Computed values

P42/mnm TiO2(100) on R3c LiNbO3(11-20) | r2SCAN+rVV10 with HSE06 band edges | hole barrier from TiO₂ into LiNbO₃ 1.07 eV | electron barrier from LiNbO₃ into TiO₂ -0.589 eV
film of Pmc2₁ ScAlN₂(110) [wurtzite (10-10)] on Fd3̄m germanium(110) | r2SCAN+rVV10 | work of separation 1.47 J/m2 | shortest film–substrate distance 1.95 Å | interface dipole potential -1.86 eV
PtTeS/gallium germanium telluride bilayer | HSE06 with r2SCAN's spin-orbit shift (remark: unreliable, as it has next to no gap) | theoretical energy gap of GaGeTe 1.58 eV | theoretical energy gap of PtTeS 1.23 eV
film of C2/m Ni₃Sn₄(001) on P4₂/nmc hafnium oxide (100) | r2SCAN+rVV10 | shortest film–substrate distance 2.03 Å | interface dipole potential 0.956 eV
Pm3̄m strontium titanate (100) covered by Pnma Ba₃GeO(010) | r2SCAN+rVV10 with HSE06 band edges | hole barrier from Ba₃GeO into SrTiO₃ 3.06 eV | electron barrier from SrTiO₃ into Ba₃GeO 0.302 eV
film of Fm3̄m triiron silicide (111) on C2/c LSO(101̄) | r2SCAN+rVV10 | shortest film–substrate distance 1.88 Å | interface dipole potential -0.314 eV
P63/mmc MnTe(10-12) on Pmc21 AlGaN2(010) [wurtzite (10-10)] | r2SCAN+rVV10 with HSE06 band edges | hole barrier from MnTe into AlGaN₂ 2.37 eV | electron barrier from AlGaN₂ into MnTe -0.958 eV
Pm-3m NiAl(110) on Pca21 ZrO2(110) | r2SCAN+rVV10 with HSE06 band edges (remark: this method failed a lab check: a barrier's change between two metals on one substrate) | n-type barrier height 1.81 eV | p-type barrier height 3.69 eV
I-42d CuInSe2(110) on F-43m CdS(110) | r2SCAN+rVV10 | work of separation 1.10 J/m2 | shortest film–substrate distance 2.26 Å | interface dipole potential -0.00537 eV
monolayer PtSe2 on RhTe2 | r2SCAN+rVV10 | unrelaxed W_sep 0.386 J/m2 | interface distance d 3.08 Å | WF of the contact 5.18 eV | change in vacuum level upon adsorption of the 2D material -0.240 eV
Fm3̄m barium oxide (100) covered by F4̄3m beryllium telluride (100), fit 2 | r2SCAN+rVV10 with HSE06 band edges | hole barrier from BeTe into BaO 2.44 eV | electron barrier from BaO into BeTe 1.60 eV
film of Fm3̄m SnF₃(100) on Fm3̄m xenon(100) | r2SCAN+rVV10 | work of separation 0.170 J/m2 | shortest film–substrate distance 3.38 Å | interface dipole potential 0.361 eV